Formula, Space group, System, Functional, Remark, Result
GeSi2N4, Pm, "+1.5% uniaxial strain along [100], other dimensions held", GGA-PBE, -, mean nearest-neighbor separation 1.765 Å; shortest N–neighbor distance in the first coordination shell 1.738 Å; maximum first-shell N–neighbour separation r_max 1.873 Å
barium cadmium arsenide (Ba3Cd2As4), C2/m, "+1% biaxial strain in the (100) plane, other dimensions held", GGA-PBE, -, mean nearest-neighbor separation 2.938 Å; shortest Ba–neighbor distance in the first coordination shell 3.304 Å; maximum first-shell Ba–neighbour separation r_max 4.095 Å
Sc2CoZn4Pb4 intermetallic, Pmm2, on the lattice of Y2CoZn4Pb4, GGA-PBE, -, mean nearest-neighbor separation 2.872 Å; first-shell ⟨d⟩ at the Sc site 3.249 Å
Ag11CuSn4, Pmm2, "+2.4% biaxial strain in the (001) plane, other dimensions held", GGA-PBE, -, mean nearest-neighbor separation 2.984 Å; shortest Sn–neighbor distance in the first coordination shell 2.963 Å; maximum first-shell Sn–neighbour separation r_max 3.140 Å
vanadium molybdenum boride (VMoB4), Pmmm, on the lattice of NbMoB4, GGA-PBEsol, -, mean nearest-neighbor separation 1.968 Å; average distance from the V site to its 12 nearest neighbors 2.403 Å
lead titanium oxide (PbTiO3), -, atomically thin sheet, GGA-PBEsol, doubtful: the cell may not be fully relaxed, mean nearest-neighbor separation 1.985 Å
chalcopyrite CdSnP2, -, on the lattice of CdSnAs2, GGA-PBEsol, -, mean nearest-neighbor separation 2.617 Å; average distance from the P site to its 4 nearest neighbors 2.631 Å
yttrium scandium nitride (YSc2N3), P-3m1, "-4.5% biaxial strain in the (0001) plane, other dimensions held", GGA-PBEsol, -, mean nearest-neighbor separation 2.217 Å; shortest Sc–neighbor distance in the first coordination shell 2.199 Å; maximum first-shell Sc–neighbour separation r_max 2.199 Å
CaMgHf2P4, P4/mmm, +4.5% shear strain between [110] and [001], r²SCAN, -, mean nearest-neighbor separation 2.667 Å; shortest Mg–neighbor distance in the first coordination shell 2.667 Å; maximum first-shell Mg–neighbour separation r_max 2.692 Å
Hg6SSe5, Cm, on the lattice of Cd6SSe5, GGA-PBE, -, mean nearest-neighbor separation 2.639 Å; average distance from the Hg site to its 4 nearest neighbors 2.660 Å
zinc-blende CdTe, F-43m, "+2.4% uniaxial strain along [111], other dimensions held", r²SCAN, -, mean nearest-neighbor separation 2.859 Å; shortest Te–neighbor distance in the first coordination shell 2.859 Å; maximum first-shell Te–neighbour separation r_max 2.875 Å
nickel indium antimonide (Ni3In2Sb2), C2/m, +3% shear strain between [100] and [010], GGA-PBE, -, mean nearest-neighbor separation 2.615 Å; shortest Ni–neighbor distance in the first coordination shell 2.609 Å; maximum first-shell Ni–neighbour separation r_max 2.791 Å
lanthanum telluride (LaTe), Fm-3m, on the lattice of LaSe, GGA-PBEsol, -, mean nearest-neighbor separation 3.010 Å; average distance from the Te site to its 6 nearest neighbors 3.010 Å
ZrSeTe, -, atomically thin sheet, GGA-PBE, -, mean nearest-neighbor separation 2.783 Å; thickness between the outermost atoms 3.535 Å; length of lattice vector a 3.807 Å; average distance from the Zr site to its 6 nearest neighbors 2.825 Å
TiNbAl6 intermetallic, Cmmm, "-1.5% uniaxial strain along [100], other dimensions held", GGA-PBE, -, mean nearest-neighbor separation 2.679 Å; shortest Nb–neighbor distance in the first coordination shell 2.679 Å; maximum first-shell Nb–neighbour separation r_max 2.887 Å
Mg4TeO7, F-43m, "-3.6% biaxial strain in the (001) plane, other dimensions held", GGA-PBEsol, -, mean nearest-neighbor separation 1.873 Å; shortest Te–neighbor distance in the first coordination shell 1.935 Å; maximum first-shell Te–neighbour separation r_max 1.937 Å
CoCu, P63/mmc, "+1.6% uniaxial strain along [1-100], other dimensions held", GGA-PBEsol, -, mean nearest-neighbor separation 2.455 Å; shortest Co–neighbor distance in the first coordination shell 2.455 Å; maximum first-shell Co–neighbour separation r_max 2.527 Å
AgH4SbO4, P2/m, on the lattice of AgH4AsO4, PBE+D3(BJ), -, mean nearest-neighbor separation 1.255 Å; average distance from the Sb site to its 6 nearest neighbors 2.293 Å
sodium lithium selenide (Na5LiSe6), Amm2, on the lattice of Na5LiS6, GGA-PBEsol, -, mean nearest-neighbor separation 2.696 Å; first-shell ⟨d⟩ at the Se site 2.576 Å
Ge2Sb4Se3Te5, R3m, "+2.25% biaxial strain in the (0001) plane, other dimensions held", rev-vdW-DF2, -, mean nearest-neighbor separation 2.948 Å; shortest Ge–neighbor distance in the first coordination shell 2.743 Å; maximum first-shell Ge–neighbour separation r_max 2.861 Å
PbZnSSe, P3m1, on the lattice of CdZnSSe, GGA-PBE, -, mean nearest-neighbor separation 2.399 Å; average distance from the Pb site to its 4 nearest neighbors 2.717 Å
ScNbNi2 intermetallic, Pm, "+3% uniaxial strain along [001], other dimensions held", GGA-PBE, -, mean nearest-neighbor separation 2.634 Å; shortest Ni–neighbor distance in the first coordination shell 2.621 Å; maximum first-shell Ni–neighbour separation r_max 3.060 Å
Ni3N, P6322, "+2% biaxial strain in the (0001) plane, other dimensions held", GGA-PBE, -, mean nearest-neighbor separation 1.899 Å; shortest N–neighbor distance in the first coordination shell 1.899 Å; maximum first-shell N–neighbour separation r_max 1.899 Å
lead zirconium titanium oxide (Pb3ZrTi2O9), Cm, "+1% biaxial strain in the (001) plane, other dimensions held", GGA-PBEsol, -, mean nearest-neighbor separation 2.015 Å; shortest Zr–neighbor distance in the first coordination shell 1.972 Å; maximum first-shell Zr–neighbour separation r_max 2.309 Å